Calculations on boron replacing carbon (B_C) (next to 3 Mo and 1 W) in MoW2SiC4 [P3m1, No. 156] (site fraction 1/16) with PBEsol yield an electronic density of states near the Fermi level (within about 0.4 eV) of 0.459 states/eV per atom.
Calculations on the (10-10) surface plane of CrLiRb2Br6 [P-3m1, No. 164] (6.3-Å-thick slab) with LDA (remark: doubtful: it includes the strain energy of another functional's geometry) yield a surface energy γ of 0.18 J/m2.
Calculations on the (010) surface plane of InMoO4 [Cmmm, No. 65] (10.2-Å-thick slab) with PBEsol (remark: doubtful: the cell isn't fully relaxed) yield an E_vac − EF of 4.57 eV.
Calculations on aluminum replacing copper (Al_Cu) in RhCuLi2O4 [P2/m, No. 10] (site fraction 1/4) with r2SCAN yield a substitution energy E_sub of -6.40 eV.
With HSE06, we obtain for wolframite-type TaGaO4 a cell volume per atom of 10.6 Å^3/atom.
Calculations on the (010) surface plane of AuScBaSe3 [P21/m, No. 11] (8.1-Å-thick slab) with r2SCAN yield a valence band maximum below the vacuum level of 5.09 eV.
When bulk Y2S3 (monoclinic, P21/m) is measured, the band gap is 2.58 eV. With TASK, we obtain for the (010) surface plane of Y2S3 [Pnma, No. 62] (7.7-Å-thick slab) a calculated band gap of 3.07 eV.
Calculations on silicon replacing germanium (Si_Ge) (site 2 of 3) in ordered Sn0.4Ge0.6 [C2/m, No. 12] (site fraction 1/18) with HSE06 (remark: doubtful: it includes the strain energy of another functional's geometry) yield a substitution energy E_sub of 0.21 eV.
With PBEsol, we obtain for the (001) surface plane of GaHg2CsTe4 [I222, No. 23] (9.4-Å-thick slab) an electron affinity of 3.78 eV.
With HSE06, we obtain for a neutral selenium antisite on the tellurium site (Se_Te) in ordered ScTe0.5Se0.5 [P-6m2, No. 187] (48-atom supercell, elemental reference states) (remark: doubtful: it includes the strain energy of another functional's geometry) a formation energy of -0.78 eV.
Calculations on CrPt2Pd [P4/mmm] with PBEsol yield an electronic density of states near the Fermi level (within about 0.4 eV) of 1.132 states/eV per atom, a spin polarization near EF of 56.91 % and a largest atomic spin magnetic moment of 2.661 μB.
Calculations on a neutral selenium vacancy defect (Vac_Se) in ordered BeSe0.5Te0.5 [P-4m2, No. 115] (32 atoms per supercell) with DD-RSH-CAM yield a calculated largest spacing between adjacent energy levels near the Fermi level of 2.320 eV and a calculated E_LUMO − E_HOMO of 2.320 eV.
With PET-OMAD-S (machine-learned potential), we obtain for Ga4Al2P5As [P1, No. 1] a Voigt–Reuss–Hill shear modulus of 42.81 GPa, a Hill Young's modulus EH of 108.3 GPa, a largest normal-mode wavenumber at the simulation cell's Brillouin-zone center of 431.9 cm⁻¹, an enthalpy of mixing ΔH_mix from the C2 end members Ga6P5As and Al6P5As of 4.842 meV per atom, a Poisson's ratio (Hill) of 0.265 and a Vickers hardness HV from an empirical formula of 6.465 GPa.
With HSE06, we obtain for a neutral gallium vacancy defect (Vac_Ga) (next to 1 As and 3 Sb) in Ga4InAsSb4 [Cm, No. 8] (30 atoms per supercell) a calculated E_LUMO − E_HOMO of 0.000 eV.
With HSE06, we obtain for the (10-10) surface plane of AlCrTaC [P63mc, No. 186] (5.1-Å-thick slab) (remark: doubtful: it includes the strain energy of another functional's geometry) a surface energy γ of 1.88 J/m2.
With r2SCAN+rVV10, we obtain for iridium replacing cobalt (Ir_Co) in AlCoBe4 [F-43m, No. 216] (site fraction 1/8) a calculated largest spacing between adjacent energy levels near the Fermi level of 0.613 eV and a calculated E_LUMO − E_HOMO of 0.613 eV.